Calculated properties

According to DFT-r2SCAN, polar orthorhombic (Pca21) ZrO2 with Ti on 6.25% of the cation sites ((111) film at 0% biaxial strain, one quasi-random Zr30Ti2O64 cell, uniform polarization reversal through the tetragonal structure) (remark: not checked against measurements) has a polarisation switching barrier of 35.7 meV per formula unit, an E_reversed − E_initial (dopants fixed in place) of 3.0 meV per formula unit and a P_s = ΔP/2 along the c axis of 49.3 μC cm⁻².
According to HSE06 on r2SCAN+rVV10 geometries, wurtzite GaN doped with 20.8% B on the cation sites (stress-free, one quasi-random Ga38B10N48 cell, uniform polarization reversal through the layered hexagonal structure) (remark: not checked against measurements) has a polarisation switching barrier of 396.9 meV per formula unit.
According to HSE06 on r2SCAN+rVV10 geometries, polar orthorhombic (Pca21) ZrO2 ((001) film at -1% biaxial strain, uniform polarization reversal through the tetragonal structure) (remark: not checked against measurements) has a polarisation switching barrier of 42.6 meV per formula unit.
At the DFT-PBEsol level, wurtzite Al0.83Sc0.17N with La on 8.33% of the cation sites (stress-free, one quasi-random Al36Sc8La4N48 cell, lowest unconstrained path found for polarization reversal in 48 formula units) (remark: not checked against measurements) shows a polarisation switching barrier of 55.8 meV per formula unit.
According to DFT-r2SCAN, (Zn, Si)-codoped w-AlN with Zn on 12.5% and Si on 12.5% of cation sites (stress-free, one quasi-random Al36Zn6Si6N48 cell, uniform polarization reversal through the layered hexagonal structure) (remark: not checked against measurements) has a polarisation switching barrier of 298.1 meV per formula unit, an E_reversed − E_initial (dopants fixed in place) of -1.4 meV per formula unit and a P_s = ΔP/2 along the c axis of 136.9 μC cm⁻².
According to DFT-PBEsol, HfO2 (polar orthorhombic Pca2₁) doped with Ni on 9.38% of the cation sublattice and charge-balanced by vacancies on 4.69% of O sites (stress-free, one quasi-random Hf29Ni3O61 cell, uniform polarization reversal with oxygen crossing the cation planes, through Pbcm) (remark: not checked against measurements) has a polarisation switching barrier of 154.6 meV per formula unit, an E_reversed − E_initial (dopants fixed in place) of 41.0 meV per formula unit and a P_s = ΔP/2 along the c axis of 71.2 μC cm⁻².
According to DFT (LDA), Hf0.5Zr0.5O2 (polar orthorhombic Pca2₁) doped with Cd on 6.25% of the cation sublattice and charge-balanced by vacancies on 3.12% of O sites (stress-free, one quasi-random Hf15Zr15Cd2O62 cell, uniform polarization reversal with the polar and spacer layers swapping roles) (remark: not checked against measurements) has a polarisation switching barrier of 58.6 meV per formula unit, an E_reversed − E_initial (dopants fixed in place) of 43.0 meV per formula unit and a P_s = ΔP/2 along the c axis of 51.2 μC cm⁻².
At the DFT-PBEsol level, Pca2₁ Hf0.5Zr0.5O2 with 9.38% Ge on the cation sites (stress-free, one quasi-random Zr15Hf14Ge3O64 cell, uniform polarization reversal with the polar and spacer layers swapping roles) (remark: not checked against measurements; another path to the same state is lower) shows a polarisation switching barrier of 41.4 meV per formula unit.
According to DFT-r2SCAN, wurtzite GaN with Zn on 25% of the cation sites and Ti on 25% of the cation sites (stress-free, one quasi-random Ga24Zn12Ti12N48 cell, uniform polarization reversal through the layered hexagonal structure) (remark: not checked against measurements) has a polarisation switching barrier of 238.5 meV per formula unit, an E_reversed − E_initial (dopants fixed in place) of 10.1 meV per formula unit and a P_s = ΔP/2 along the c axis of 126.9 μC cm⁻².
According to r2SCAN+rVV10, Hf0.5Zr0.5O2 (polar orthorhombic Pca2₁) doped with Mg on 3.12% of the cation sublattice and charge-balanced by vacancies on 1.56% of O sites ((001) film at -3% biaxial strain, one quasi-random Zr16Hf15MgO63 cell, uniform polarization reversal with the polar and spacer layers swapping roles) (remark: not checked against measurements) has a polarisation switching barrier of 68.2 meV per formula unit, an E_reversed − E_initial (dopants fixed in place) of 28.6 meV per formula unit and a P_s = ΔP/2 along the c axis of 59.6 μC cm⁻².
According to HSE06 on r2SCAN+rVV10 geometries, o-HfO2 (Pca2₁, polar) with 1.56% of O sites vacant and uncompensated ((111) film at +2% biaxial strain, Hf32O63 cell, lowest unconstrained path found for polarization reversal in 32 formula units) (remark: not checked against measurements; the saddle is unconfirmed; may be too low; a path that begins at a vacancy wasn't tried) has a polarisation switching barrier of 34.9 meV per formula unit.
According to r2SCAN+rVV10, HfO2 (polar orthorhombic Pca2₁) doped with Dy on 12.5% of the cation sublattice and charge-balanced by vacancies on 3.12% of O sites (stress-free, one quasi-random Hf28Dy4O62 cell, lowest unconstrained path found for polarization reversal in 32 formula units) (remark: not checked against measurements) has a polarisation switching barrier of 37.7 meV per formula unit.
According to DFT (LDA), polar orthorhombic (Pca21) ZrO2 with Gd on 6.25% of the cation sites, Si on 3.12% of the cation sites and compensating vacancies on 1.56% of the O sites (stress-free, one quasi-random Zr29Gd2SiO63 cell, lowest unconstrained path found for polarization reversal in 32 formula units) (remark: not checked against measurements; its saddle is one of uniform reversal) has a polarisation switching barrier of 30.1 meV per formula unit.
At the DFT-PBEsol level, polar orthorhombic (Pca21) ZrO2 with In on 12.5% of the cation sites and Ta on 12.5% of the cation sites (stress-free, one quasi-random Zr24In4Ta4O64 cell, uniform polarization reversal with oxygen crossing the cation planes, through Pbcm) (remark: not checked against measurements) shows a polarisation switching barrier of 129.3 meV per formula unit, an E_reversed − E_initial (dopants fixed in place) of 1.7 meV per formula unit and a P_s = ΔP/2 along the c axis of 67.6 μC cm⁻².
At the DFT (LDA) level, Hf0.5Zr0.5O2 (polar orthorhombic Pca2₁) doped with Gd on 6.25% of the cation sublattice and charge-balanced by vacancies on 1.56% of O sites ((001) film at 0% biaxial strain, one quasi-random Hf15Zr15Gd2O63 cell, lowest unconstrained path found for polarization reversal in 32 formula units) (remark: not checked against measurements; the path passes a structure below both polar states) shows a polarisation switching barrier of 33.6 meV per formula unit.
At the r2SCAN+rVV10 level, wurtzite AlN doped with 8.33% B on the cation sites ((0001) film at 0% biaxial strain, one quasi-random Al44B4N48 cell, lowest unconstrained path found for polarization reversal in 48 formula units) (remark: not checked against measurements) shows a polarisation switching barrier of 85.6 meV per formula unit.
According to HSE06 on r2SCAN+rVV10 geometries, wurtzite AlN doped with 4.17% B on the cation sites ((0001) film at -2% biaxial strain, one quasi-random Al46B2N48 cell, uniform polarization reversal through the layered hexagonal structure) (remark: not checked against measurements) has a polarisation switching barrier of 569.4 meV per formula unit.
According to DFT (LDA), ZrO2 (polar orthorhombic Pca2₁) doped with Al on 6.25% of the cation sublattice and charge-balanced by vacancies on 1.56% of O sites ((001) film at +1% biaxial strain, one quasi-random Zr30Al2O63 cell, uniform polarization reversal with the polar and spacer layers swapping roles) (remark: not checked against measurements) has a polarisation switching barrier of 21.3 meV per formula unit, an E_reversed − E_initial (dopants fixed in place) of 18.8 meV per formula unit and a P_s = ΔP/2 along the c axis of 40.1 μC cm⁻².
At the DFT-r2SCAN level, (Zn, Hf)-codoped w-AlN with Zn on 25% and Hf on 25% of cation sites (stress-free, one quasi-random Al24Zn12Hf12N48 cell, uniform polarization reversal through the layered hexagonal structure) (remark: not checked against measurements) shows a polarisation switching barrier of 125.2 meV per formula unit, an E_reversed − E_initial (dopants fixed in place) of -7.1 meV per formula unit and a P_s = ΔP/2 along the c axis of 111.3 μC cm⁻².
At the DFT-PBEsol level, Hf0.5Zr0.5O2 (polar orthorhombic Pca2₁) doped with Ga on 6.25% of the cation sublattice and charge-balanced by vacancies on 1.56% of O sites ((001) film at +1% biaxial strain, one quasi-random Hf15Zr15Ga2O63 cell, uniform polarization reversal with oxygen crossing the cation planes, through Pbcm) (remark: not checked against measurements) shows a polarisation switching barrier of 151.2 meV per formula unit, an E_reversed − E_initial (dopants fixed in place) of 5.8 meV per formula unit and a P_s = ΔP/2 along the c axis of 71.5 μC cm⁻².
At the DFT-PBEsol level, Pca2₁ ZrO2 with 6.25% Ge on the cation sites ((001) film at -3% biaxial strain, one quasi-random Zr30Ge2O64 cell, uniform polarization reversal with the polar and spacer layers swapping roles) (remark: not checked against measurements) shows a polarisation switching barrier of 24.2 meV per formula unit, an E_reversed − E_initial (dopants fixed in place) of 0.0 meV per formula unit and a P_s = ΔP/2 along the c axis of 56.1 μC cm⁻².
At the DFT-r2SCAN level, Hf0.5Zr0.5O2 (polar orthorhombic Pca2₁) doped with Al on 6.25% of the cation sublattice and charge-balanced by vacancies on 1.56% of O sites ((111) film at +1% biaxial strain, one quasi-random Hf15Zr15Al2O63 cell, uniform polarization reversal with oxygen crossing the cation planes, through Pbcm) (remark: not checked against measurements) shows a polarisation switching barrier of 166.3 meV per formula unit, an E_reversed − E_initial (dopants fixed in place) of 13.4 meV per formula unit and a P_s = ΔP/2 along the c axis of 76.3 μC cm⁻².
According to r2SCAN+rVV10, wurtzite AlN doped with 16.7% Sb on the cation sites (stress-free, one quasi-random Al40Sb8N48 cell, lowest unconstrained path found for polarization reversal in 48 formula units) (remark: not checked against measurements; the saddle is unconfirmed) has a polarisation switching barrier of 42.7 meV per formula unit.
At the DFT-r2SCAN level, (Zn, Hf)-codoped w-GaN with Zn on 16.7% and Hf on 16.7% of cation sites (stress-free, one quasi-random Ga32Zn8Hf8N48 cell, uniform polarization reversal through the layered hexagonal structure) (remark: not checked against measurements) shows a polarisation switching barrier of 290.1 meV per formula unit, an E_reversed − E_initial (dopants fixed in place) of -3.6 meV per formula unit and a P_s = ΔP/2 along the c axis of 122.9 μC cm⁻².